Calculated properties

bare (110)-oriented niobium surface, ordered monolayer of the carboxylic acid C13H26O2 (R-COOH → RCOO* + ½ H2, R = dodecyl), molecules packed at 3.72 per nm², 2 to a cell; optB88-vdW on rev-vdW-DF2 geometries (remark: not checked against measurements; noisy by about 0.05 eV); work function of the uncoated surface 4.70 eV
amorphous InGaZnO4 generated with a cooling rate of 3 K/ps, free of defects; r2SCAN with semicore states (remark: such values missed their lab check; a learned potential made the glass); mean size of the quadrupole coupling C_Q of ¹⁷O (mean over 8 quenched samples) 3.64 MHz; mean size of the quadrupole coupling C_Q of ¹⁷O (lowest of 8 quenched samples) 3.33 MHz; mean size of the quadrupole coupling C_Q of ¹⁷O (highest of 8 quenched samples) 3.85 MHz; scatter (1σ) of the mean size of the quadrupole coupling C_Q of ¹⁷O (over 8 quenched samples) 0.15 MHz; mean size of the quadrupole coupling C_Q of ⁶⁷Zn (mean over 8 quenched samples) 22.4 MHz; mean size of the quadrupole coupling C_Q of ⁶⁷Zn (lowest of 8 quenched samples) 21.3 MHz
fluorinated rutile SnO2(110), with 9.3 F per nm², reaction Sn* + 4 F* + 4 HCOOH(g) → Sn vacancy + Sn(HCOO)4(g) + 4 HF(g) at a top Sn atom (originally bonded to 5 O and 1 F), 1.29 nm² cell; ωB97M-V//r2SCAN+rVV10 (remark: r2SCAN+rVV10 missed its lab check on which materials etch; sensitive to the slab's thickness); overall reaction energy per atom removed 5.58 eV
ordered Hf0.5Zr0.5O2 (space group Pc), H_i-F_O associate, O position, neighbour shell 1 Hf + 2 Zr averaging 2.11 Å, spin moment 1 μB at q = -1, 0 μB at q = -2; r2SCAN (remark: one charge is never the lowest (negative U); such values missed their lab check); relaxation energy (charge -1, from the geometry of charge -2) 1.22 eV
Hf(cyclo[CCHCHCHCH])Cp(NH)Cl adsorbed on Hf/N-terminated HfN(100); r2SCAN+rVV10//rev-vdW-DF2 (remark: the same calculation in rev-vdW-DF2 missed its lab check); formation energy (against Hf(s), CH4(g), HCl(g), NH3(g) and H2(g)) 5.22 eV
F out-diffusion at the Si/Ti-terminated Ti5Si3(0001) surface, most weakly bound atom of a 4.2 atoms/nm² F adlayer (2 per cell), the rest remaining adsorbed, from its most stable site at a depth of 2.15–4.3 Å to its most stable subsurface site within 2.15 Å of the surface; r2SCAN+rVV10 + harmonic transition-state theory on rescaled rev-vdW-DF2 geometries and vibrations (remark: not checked against measurements; the slab may have a lower magnetic state); log10 of the rate constant in s⁻¹ (200 °C) -13.4; log10 of the rate constant in s⁻¹ (300 °C) -8.8; log10 of the rate constant in s⁻¹ (400 °C) -5.7
clean (10-10) surface of GaN, F atom (bonded to Ga of the surface) of the adsorbed product of the step WF6 → WF5* + F*, coverage 1.01 × 10¹⁴ cm⁻²; HSE06 ΔSCF on r2SCAN+rVV10 geometries (remark: not checked against measurements; the product may have lower forms); core-level F 1s binding-energy shift (relative to F bonded to W in gaseous WF6) -4.76 eV
Pt2 Si1 (space group I4/mmm), tensile loading in the [001] direction, uniaxial stress state; r2SCAN (remark: past the first instability in r2SCAN); volume change (at 32.5% tensile strain) 17.0 %; volume change (at 35% tensile strain) 18.6 %; volume change (at 37.5% tensile strain) 20.1 %; volume change (at 40% tensile strain) 21.7 %; volume change (at 42.5% tensile strain) 23.3 %; volume change (at 45% tensile strain) 24.9 %
amorphous Al2O3 surface at a coverage of 7.2 F atoms per nm², surface Al atom (bonded to 4 O and F, and to F of the adsorbate; 3.2 Å below the adsorbate-free surface's top heavy atom) beside reacted F2 (split into 2 × F (on Al)), coverage 0.90 × 10¹⁴ cm⁻²; r2SCAN on r2SCAN+rVV10 geometries (remark: one small patch, and a learned potential made the glass; the surface is metastable, as it has a lower form; other products may be lower); Bader charge of Al (ground state) 2.53 e; Bader charge of Al (with the core hole, counting its charge) 3.02 e
reaction Ru(acac)2(CO)2* → Ru(CH3C(O)CC(CH3)O)(acac)(CO)2* + H* on Ru/Si-terminated CsCl-type RuSi(110), acac: acetylacetonate; RPBE//rev-vdW-DF2 (remark: the reactant is unbound in this method, so this means little); activation barrier from the adsorbed reactant 1.42 eV
amorphous In-Zn-O with In:Zn = 1:3, Zn atom (bonded to 4 O; 2.60 Å from the defect) at an O vacancy holding one H (charge -1; as H on metal; the missing O was bonded to 2 In and 2 Zn; nearest metals Zn at 1.9 Å, In at 1.9 Å, Zn at 2.1 Å, In at 2.4 Å and Zn at 2.7 Å); LAK on r2SCAN geometries (remark: such values missed their lab check; a learned potential made the glass; it may ionize in a larger cell; metals trap two of the electrons, and in HSE06 such forms are almost never as stable as charge +1); quadrupole coupling C_Q of ⁶⁷Zn -16.1 MHz
Li/Al co-doped rocksalt ZnO with 8.33% Li and 8.33% Al on the cation sites, no applied stress, one SQS realization with cell contents Zn40Li4Al4O48; HSE06 on r2SCAN+rVV10 geometries (remark: not checked against measurements); highest filled level relative to the wurtzite phase's (aligned at the anions) -0.17 eV; lowest empty level relative to the wurtzite phase's (aligned at the anions) 0.40 eV
monoclinic ZrO2, As_O center, at the O site with 3 Zr neighbors (average distance 2.09 Å), spin moment 1 μB in the +2 charge state and 0 μB in the +1 charge state; DD-r2SCAN (remark: it has rearranged away from the named sites; one charge is never the lowest (negative U); the host also self-traps holes; such values missed their lab check); vertical emission energy if radiative (hole capture at charge +1) 2.03 eV; vertical photoionization energy (hole release from charge +2) 4.05 eV
amorphous Ga-Zn oxide (Ga:Zn = 1:1), Ga atom (with a share of the trapped electrons; neighbours O at 1.85, 1.86 and 2.13 Å; nearest metal Ga at 2.41 Å; 2.76 Å from the defect) at interstitial H (charge -1; as a hydroxyl; nearest metals Zn at 2.2 Å, Zn at 2.5 Å, Ga at 2.7 Å, Ga at 2.8 Å and Ga at 3.0 Å); HSE06 ΔSCF on r2SCAN geometries (remark: not checked against measurements; a learned potential made the glass; metals trap two of the electrons; without the cell's charged background, about 0.2 eV higher per unit of positive charge); core-level Ga 2p binding-energy shift (relative to its element's mean in the defect-free film) -0.77 eV
amorphous In-Ga oxide (In:Ga = 1:2), O atom (bonded to 2 In and 1 Ga; 2.94 Å from the defect) at interstitial H (charge -1; as a hydroxyl; nearest metals Ga at 2.4 Å, Ga at 2.5 Å, Ga at 2.6 Å, Ga at 2.6 Å and In at 2.8 Å); HSE06 on r2SCAN geometries (remark: such values missed their lab check; a learned potential made the glass; metals trap two of the electrons, and in HSE06 such forms are almost never as stable as charge +1; includes a lasting rearrangement of the glass); quadrupole coupling C_Q of ¹⁷O 6.61 MHz
p(2×2)-O/Ir(111) (0.25 ML, fcc hollow), C atom (bonded to 3 H and N) of intact adsorbed HNEtMe, coverage 0.98 × 10¹⁴ cm⁻²; PBEsol ΔSCF on r2SCAN+rVV10 geometries (remark: not checked against measurements); core-level C 1s binding-energy shift (relative to C bonded to 3 H and N in gaseous HNEtMe, after adding the adsorbate-free surface's work function) -0.43 eV
one Ta atom adsorbed on a monolayer of h-BN; HSE06+D3(BJ)//r2SCAN+rVV10 (remark: the same calculation in r2SCAN+rVV10 missed its lab check on metal adatoms; functionals disagree on its spin); adsorption energy from the free atom (negative if bound) -0.637 eV
amorphous In-Ga-Zn-O (In:Ga:Zn = 10:1:1), In atom (bonded to 6 O; 3.90 Å from the defect) at an O vacancy (charge 0; the missing O was bonded to 2 In and 1 Ga; nearest metals Ga at 1.5 Å, In at 1.6 Å, In at 2.3 Å, In at 3.2 Å and In at 3.5 Å); r2SCAN (remark: such values missed their lab check, which had only other elements; a learned potential made the glass); quadrupole coupling C_Q of ¹¹⁵In -169 MHz; field-gradient asymmetry η 0.86
the reaction MoHCp2* → MoH(Cp)* + (Cp)* on Mo(111); harmonic transition-state theory on optB88-vdW//rev-vdW-DF2 (remark: the same calculation in rev-vdW-DF2 missed its lab check on barriers; an adsorbate's ring lies on the surface, and has nearly left its metal); log10 of the forward rate constant in s⁻¹ (200 °C) 9.7; log10 of the forward rate constant in s⁻¹ (300 °C) 10.2; log10 of the forward rate constant in s⁻¹ (400 °C) 10.6
V_Ga near the Al2O3/In0.5Ga0.5As(001) interface with As termination, 8.4 Å toward the In0.5Ga0.5As interior from interface 2, at the lower, As-terminated (001) face of In0.5Ga0.5As against Al2O3, 4 As neighbour shell; TASK (remark: one site in one model; a metastable level in HSE06; the defect moves or rebonds away from this site; not converged with the cell's size; the same calculation in HSE06 missed its lab check); transition level above valence band of In0.5Ga0.5As (+1/0) 0.75 eV
IrAl (space group Pm-3m), He migration by the interstitial mechanism; r2SCAN+rVV10 on rescaled r2SCAN geometries (remark: not checked against measurements; the real crystal is probably full of vacancies, unlike this ideal one); migration barrier for diffusion in three dimensions (without zero-point energy) 0.94 eV; migration barrier for diffusion in three dimensions (with zero-point energy from r2SCAN) 0.88 eV
β-ZrF4(100) + 1 ZrF4 unit, reaction Zr* + 4 F* + SiI4(g) → ZrF3I(g) + SiFI3(g) at the added Zr atom (originally bonded to 6 F), cell area 1.54 nm²; rev-vdW-DF2//r2SCAN+rVV10 (remark: r2SCAN+rVV10 missed its lab check on which materials etch); overall reaction energy per atom removed 1.20 eV
amorphous In-Zn-O with In:Zn = 2:1, O atom (bonded to 2 In and 2 Zn; to 2 In and 1 Zn without the defect; 3.39 Å from the defect) at an O vacancy with one H 3.3 Å away (charge -1; as H on metal; the missing O was bonded to 3 In and 1 Zn; the metals nearest to the vacant site are In at 1.8 Å, In at 1.9 Å, In at 2.0 Å, In at 3.4 Å and In at 3.5 Å); r2SCAN (remark: not checked against measurements; a learned potential made the glass; metals trap two of the electrons, and in HSE06 such forms are almost never as stable as charge +1; without the cell's charged background, about 0.2 eV higher per unit of positive charge; with the core hole its sign may differ); initial-state O 1s binding-energy shift (relative to its element's mean in the defect-free film) -0.05 eV; initial-state O 1s binding-energy shift (relative to the same atom without the defect) -0.21 eV
amorphous In-Ga-O with In:Ga = 2:1, O atom (bonded to 3 In and 1 Ga at 1.89 to 2.46 Å), pristine structure from quench run 4; LAK on r2SCAN geometries (remark: such values missed their lab check; a learned potential made the glass); quadrupole coupling C_Q of ¹⁷O 2.75 MHz